{"formula": "InAl2P2Sb", "sg": "Imm2", "xc": "GGA-PBEsol", "remark": "doubtful: the gap is so narrow that the bands may be inverted", "CBM effective mass [m_0]": 0.33}
{"formula": "SnGe7Si4", "sg": "P1", "xc": "r²SCAN", "remark": "doubtful", "CBM effective mass [m_0]": 0.27}
{"formula": "CsNbO3", "sg": "P4mm", "xc": "OFR2", "remark": "doubtful", "CBM effective mass [m_0]": 0.50}
{"formula": "K3Ca2F7", "sg": "I4/mmm", "xc": "MS0", "CBM effective mass [m_0]": 0.59}
{"formula": "ordered ZnSe0.4Te0.6", "sg": "R3m", "xc": "DFT-LDA", "CBM effective mass [m_0]": 0.09}
{"formula": "ordered In0.2Al0.8N", "sg": "Imm2", "xc": "GGA-PBEsol", "CBM effective mass [m_0]": 0.28}
{"formula": "LiMgBO3 (lithium magnesium borate)", "sg": "P-1", "xc": "r2SCAN+D3(BJ)-ATM", "CBM effective mass [m_0]": 0.52}
{"formula": "CdSb2S4", "sg": "C2/m", "xc": "rVV10", "CBM effective mass [m_0]": 0.29}
{"formula": "NaAg4I5", "sg": "I4/mmm", "xc": "GGA-PBEsol", "CBM effective mass [m_0]": 0.44}
{"formula": "LiBaBi", "sg": "P-6m2", "xc": "r²SCAN", "CBM effective mass [m_0]": 0.12}
{"formula": "vacancy-ordered double perovskite Cs2ZrBr6", "sg": "Fm-3m", "xc": "DFT-LDA", "remark": "doubtful", "CBM effective mass [m_0]": 1.23}
{"formula": "Al4AsSb3", "sg": "I-42m", "xc": "EV93", "remark": "doubtful", "CBM effective mass [m_0]": 0.23}